Compound & Symmetry & Case & Theory & Remark & Orientationally averaged effective hole mass (harmonic average) [m0] \\
\hline
HfPtS$_2$Se$_2$ & P3m1 & uniaxial strain ε = -1% along [1$\bar{1}$00] & r2SCAN+D3(BJ) & doubtful & 1.232 \\